crystal & symmetry & system & theory & remark & result \\
\hline
Sb3O4Cl & P2/c & at 300 K & r²SCAN & - & phononic part of the thermal conductivity for heat flow along the crystallographic a axis 0.89 W/m·K; lattice thermal conductivity κl in the b direction 0.88 W/m·K; lattice thermal conductivity κl in the c direction 1.9 W/m·K \\
clinopyroxene MgCaGe₂O₆ & - & - & r²SCAN & - & electron Fröhlich coupling constant 1.92; e⁻ polaron binding energy 131 meV; e⁻ polaron eff. mass 0.59 m_e; Fröhlich coupling constant α for holes 5.08; E_bind of the hole polaron 370 meV; average longitudinal optical (LO) phonon energy 67 meV \\
Sr2CoScPO3 & P4/nmm & - & r²SCAN & - & highest phonon frequency ω_max 762 1/cm; phonon band centre 272 1/cm; θD (from mean phonon frequency) 521 K; widest phononic band gap 62 1/cm; zero-point vibrational energy (ZPVE) 50.5 meV/atom; cV(298 K) 0.471 kJ/(kg K) \\
O3-RhNaO₂ & - & - & r²SCAN & - & averaged Na self-IFC 71 N/m; averaged Rh self-IFC 479 N/m; averaged O self-IFC 217 N/m \\
Au₃AgS₂ & R-3m, no. 166 & electron carriers & HSE06 with spin–orbit coupling & - & Seebeck coefficient at 600 K and a carrier concentration of 1e+18 cm⁻³ -474 μV/K; Seebeck coefficient at 600 K and a carrier concentration of 1e+19 cm⁻³ -286 μV/K; Seebeck coefficient at 600 K and a carrier concentration of 1e+20 cm⁻³ -147 μV/K; Seebeck coefficient at 600 K and a carrier concentration of 1e+21 cm⁻³ -93 μV/K \\
ordered BaHf₀.₅Zr₀.₅O₃ & Fm-3m, no. 225 & - & r²SCAN & without LO-TO splitting & ω_max(Γ) 808 1/cm \\
Sr5P8 & C2/m & at 600 K & r²SCAN+rVV10 & - & lattice thermal conductivity along the a axis within a single 100 nm grain 1.2 W/m·K; single-grain lattice thermal conductivity κl (b axis, 100 nm grain) 1.1 W/m·K; single-grain lattice thermal conductivity κl (c axis, 100 nm grain) 1.2 W/m·K \\
MgCN₂ & P6₃/mmc, no. 194 & electron carriers & r²SCAN with spin–orbit coupling & - & Seebeck coefficient at 600 K and a carrier concentration of 1e+18 cm⁻³ -671 μV/K; Seebeck coefficient at 600 K and a carrier concentration of 1e+19 cm⁻³ -474 μV/K; Seebeck coefficient at 600 K and a carrier concentration of 1e+20 cm⁻³ -279 μV/K; Seebeck coefficient at 600 K and a carrier concentration of 1e+21 cm⁻³ -115 μV/K \\